First-principles data

## CoNi₂Ge in P4/mmm
PET-OMat-S (machine-learned potential) results
shear modulus (Hill average): 90.35 GPa
Young's modulus (Hill average): 234.8 GPa
elastic constant C11: 274.7 GPa
elastic constant C12: 173.5 GPa
elastic constant C13: 142.5 GPa
elastic constant C33: 290.0 GPa

## ordered Mg₀.₂₅Hg₀.₇₅Te in P4̄m2
r²SCAN results
shear modulus (Hill average): 13.70 GPa
Young's modulus (Hill average): 36.82 GPa
elastic constant C11: 62.57 GPa
elastic constant C12: 22.51 GPa
elastic constant C13: 33.86 GPa

## NbMoAuAl₅ in Pmm2
PET-OMAD-S (machine-learned potential) results
shear modulus (Hill average): 78.28 GPa
Young's modulus (Hill average): 197.3 GPa
Poisson's ratio (Hill average): 0.261
longitudinal speed of sound in a polycrystal: 5.873 km/s
transverse speed of sound in a polycrystal: 3.342 km/s
elastic Debye temperature: 444.3 K

## ordered Sn₀.₅Ge₀.₅Se in P4/mmm
GGA-PBEsol results
shear modulus (Hill average): 38.55 GPa
Young's modulus (Hill average): 95.30 GPa
elastic constant C11: 109.4 GPa
elastic constant C12: 61.84 GPa
elastic constant C13: 8.75 GPa
elastic constant C33: 163.7 GPa